formula; symmetry; case; theory; remark; result
rhombohedral GaIn4Te3Se2; R-3m; (11-20) facet, 8.4 Å thick film; r2SCAN+SOC; -; work function 4.48 eV
monoclinic ZnN2F2; C2/m; Ga-on-Zn substitution (Ga_{Zn}), on 1 of 7 sublattice sites; vdW-DF-cx; doubtful: it includes the strain energy of another functional's geometry; substitution energy 1.18 eV
Ba2Si; P31m; Ga substituting for Si (3-fold site), 1 in 9; r2SCAN+D3(BJ); -; substitution energy 0.59 eV
Ca3Mg2Al; P4/mmm; (110) surface, 8.1 Å film; HSE06; doubtful: it includes the strain energy of another functional's geometry; surface energy 0.67 J/m2
orthorhombic CdAg2SiS2Se2; Fmm2; (110) facet, 14.1 Å thick film; r2SCAN; -; surface energy 0.62 J/m2
tetragonal NiPt2Mg; I4/mmm; (100) facet, 3.9 Å thick film; PBEsol+DMFT; -; "largest lasting moment of a d shell in the paramagnet 0.297 μB; largest instantaneous moment of a d shell 1.044 μB; mass enhancement of the quasiparticles 1.480"
monoclinic IrFe2; C2/m; (100) facet, 8.3 Å thick film; PBEsol; -; net magnetic moment 1.57 μB/atom
triclinic In6ZrY9; P1; middle one of the dopant pairs; PBEsol; -; "density of states within about 0.4 eV of the Fermi level 1.016 states/eV per atom; interaction energy of the pair (negative for attraction) 0.629 eV"
tetragonal CdNi6Mn; P4/mmm; -; PBEsol; -; net magnetic moment 0.68 μB/atom
monoclinic Sb2AsS2; C2/m; Sn-on-As substitution (Sn_{As}), on 1 of 6 sublattice sites; r2SCAN+D3(BJ); -; substitution energy 0.79 eV
cubic BiLiCs2Cl6; Fm-3m; Zr-on-Bi substitution (Zr_{Bi}), on 1 of 4 sublattice sites; PBEsol; -; "net spin moment of the cell 0.957 μB; largest spin moment on one atom 0.564 μB"
BaCuBi; P-6m2; Ag substituting for Cu, 1 in 8; r2SCAN; -; density of states within about 0.4 eV of the Fermi level 0.267 states/eV per atom
HfTi2Ni2Si3; Pm; -; PBEsol; -; density of states within about 0.4 eV of the Fermi level 0.839 states/eV per atom
orthorhombic Pb4BaSe5; Immm; (010) facet, 12.4 Å thick film; BEEF-vdW; -; electron affinity 3.20 eV
In3AlN3P; Cm; (010) surface, 3.6 Å film; HLE16; -; work function 4.97 eV
monoclinic Sn3Ge3Si; Cm; -; r2SCAN; -; "lattice constant a 14.11 Å; lattice constant b 4.260 Å; lattice constant c 12.82 Å"
PtN2; -; thin film exposing the (001) face, around 12 angstroms thick, outermost nitrogen swapped out for antimony; r2SCAN; -; electron affinity 3.85 eV
cubic ZnIrMnTi; F-43m; (110) facet, 8.5 Å thick film; PBEsol; -; "density of states within about 0.2 eV of the Fermi level 0.750 states/eV per atom; spin polarisation near the Fermi level -43.71 %; largest spin moment on one atom 3.466 μB"
monoclinic Sr2LiSiO4F; P2_1/m; Zn-on-Li substitution (Zn_{Li}), on 1 of 4 sublattice sites; PBEsol; -; "net spin moment of the cell 1 μB; largest spin moment on one atom 0.143 μB"
monoclinic SnMn2Sr2O8; C2/m; (110) facet, 10.4 Å thick film; HSE06; -; electron affinity 3.07 eV
monoclinic AgCaSr; C2/m; (001) facet, 21.7 Å thick film; HSE06; doubtful: it includes the strain energy of another functional's geometry; surface energy 0.53 J/m2
trigonal NiPtCo2Fe2; P-3m1; (10-10) facet, 14.0 Å thick film; HSE06; -; "density of states within about 0.2 eV of the Fermi level 0.179 states/eV per atom; spin polarisation near the Fermi level 28.19 %; largest spin moment on one atom 3.406 μB"
hexagonal CuAuY2Si2; P-6m2; -; PBEsol; -; density of states within about 0.4 eV of the Fermi level 0.466 states/eV per atom
rhombohedral KO3Br; R3m; (11-20) facet, 11.9 Å thick film; LDA; -; computed smallest direct gap 3.350 eV